DFT results

(10-10)-oriented trigonal Cu4AgNi surface in P-3m1, film 6.7 angstroms in thickness by GGA-PBEsol => spin polarisation near the Fermi level -25.16 %, max. atomic spin moment ms 0.367 μB
tetragonal Cr2CeCSi2 in P4/mmm, point defect C_i^×, 24 atoms per supercell by GGA-PBEsol => spin polarisation near the Fermi level 2.36 %, net spin magnetisation per cell 1.083 μB, max. atomic spin moment ms 0.243 μB
cubic InCu2Ce in Fm-3m, point defect Au_Cu, 1 in every 16 substituted by GGA-PBEsol (remark: doubtful) => spin polarisation near the Fermi level 16.82 %, net spin magnetisation per cell 1.478 μB, max. atomic spin moment ms 0.188 μB
rhombohedral CoPtO2 in R-3m, point defect Ni_Co, with 25% nickel by r²SCAN => spin polarisation near the Fermi level 47.24 %, net spin magnetisation per cell 1.42 μB, max. atomic spin moment ms 1.329 μB
Ti3Ag3Au in Cmcm by r²SCAN (remark: doubtful: the cells may be in different spin or electronic states, so their differences needn't come from the stated change) => spin polarisation near the Fermi level 12.55 %, max. atomic spin moment ms 0.627 μB, mixing enthalpy with respect to I4/mmm Ti3Au4 and I4/mmm Ti3Ag4 -11.44 meV atom⁻¹
Heusler HfCo2Sn in Fm-3m by HSE (remark: doubtful) => spin polarisation near the Fermi level -4.97 %
(010)-oriented orthorhombic Pt5Co surface in Cmmm, film 5.8 angstroms in thickness by r²SCAN (remark: doubtful) => spin polarisation near the Fermi level -8.25 %
trigonal UCs2I6 in P-3m1 by GGA-PBEsol (remark: doubtful) => spin polarisation near the Fermi level 100 %